DFT results

- Li2SnGeAs2 in P1: MACE-MPA-0 (machine-learned potential) energy of formation -0.23 eV/atom
- tetragonal FeNi$_{5}$ in P4/mmm: MACE-MPA-0 (machine-learned potential) energy of formation -0.02 eV/atom
- monoclinic Cr$_{3}$Mo$_{2}$WB$_{6}$ in C2: MS0 energy of formation -0.30 eV/atom
- orthorhombic TiZn$_{5}$ in Cmmm: PET-MAD-S 1.6 (machine-learned potential) energy of formation -0.17 eV/atom
- tetragonal BeCd$_{2}$Hg$_{2}$Se$_{5}$ in I$\bar{4}$m2: LDA energy of formation -0.40 eV/atom
- CaPdAlGe in R3m: PET-MAD-S 1.6 (machine-learned potential) energy of formation -0.68 eV/atom
- Ti2MoNbRu4 in P4/mmm: optPBE-vdW energy of formation -0.33 eV/atom
- MgZn4Se5 in R3m: rev-vdW-DF2 energy of formation -0.78 eV/atom
- Nd3SrN in Pm-3m: r²SCAN (remark: doubtful: the run may have ended in a false, metastable or unconverged electronic or spin state) energy of formation -0.15 eV/atom
- orthorhombic ordered Ta$_{3}$Mo$_{0.5}$W$_{1.5}$ in Amm2: r2SCAN+D3(BJ) energy of formation -0.11 eV/atom
- Ca2CuSi in Amm2: rev-vdW-DF2 energy of formation -0.34 eV/atom
- Rh5Ir in P4/mmm: PET-OMAD-S (machine-learned potential) energy of formation -0.01 eV/atom
- tetragonal Pt$_{2}$Cu$_{2}$Al in I4/mmm: LDA (remark: doubtful: it includes the strain energy of another functional's geometry) energy of formation -0.54 eV/atom
- tetragonal Pb$_{2}$FeNbO$_{6}$ in P4/mmm: HSE06 energy of formation -1.81 eV/atom
- orthorhombic ScTiW in Imma: SCAN (remark: doubtful: it includes the strain energy of another functional's geometry) energy of formation 0.12 eV/atom
- cubic BaSrCuAg in F$\bar{4}$3m: r²SCAN energy of formation -0.05 eV/atom